Calculated properties

According to hybrid DFT (HSE06), La3BiS6 in P21/m has a calculated minimum direct energy gap of 1.82 eV.
According to DFT (r2SCAN), the (10-10) surface of Zr4GaC3 in P63/mmc has a work function φ of 3.43 eV.
According to DFT (r2SCAN), CuGd3O6 in P-1 has a K0 of 138 GPa.
At the r2SCAN+rVV10 level, GaSbSn2 in I-42d shows a r2SCAN BTE mean free path Λ50 at 50% thermal conductivity accumulation at 300 K of 263.5 nm, a τ_4ph⁻¹/τ_tot⁻¹ for heat-carrying modes (r2SCAN-BTE, T = 300 K) of 14.7 % and an increase in lattice thermal conductivity on isotopic purification at 300 K (dispersion-corrected r2SCAN) of 2.22 %.
According to DFT (r2SCAN), the (10-17) surface of Na5Ca2 in R-3m has a work function φ of 2.92 eV.
At the hybrid DFT (HSE06) level, BaO7Te3 in P2_1/c shows a heat of formation of -1.42 eV/atom.
According to Ziman's formula (on r2SCAN's electron-phonon coupling, with PBEsol's spin-orbit correction), Ga4MgPt in Cmcm has a d ln ρe-ph/dT at T = 300 K (r2SCAN, SOC-corrected where applicable) of 0.345 % per K.
At the hybrid DFT (HSE06) level, Mg2O4Si in P-3m1 shows a highest principal lattice thermal conductivity at 300 K from the Peierls–Boltzmann equation with the HSE06 hybrid functional of 12.83 W/(m K).